ReMoTiSe6 [#8] by r2SCAN+rVV10 => average distance from the Se site to its 3 nearest neighbors 2.529 Å
MnPtSe4 [C2/m] by r2SCAN+rVV10 => average distance from the Se site to its 3 nearest neighbors 2.511 Å
AuSe [C2/c] by DFT-r2SCAN => average distance from the Se site to its 3 nearest neighbors 2.560 Å